First-principles data

tetragonal AuNa2Ag in No. 119; r2SCAN (remark: doubtful: the cell and its end members may not have kept one structure); enthalpy of mixing ΔH_mix from the I4/mmm end members AuAg3 and AuNa3 -37.84 meV per atom
orthorhombic Au2NaAg5 in No. 65; PET-MAD-S 1.6 (machine-learned potential) (remark: doubtful: the cell and its end members may not have kept one structure); enthalpy of mixing ΔH_mix from the I4/mmm end members AuAg3 and AuNa3 -15.03 meV per atom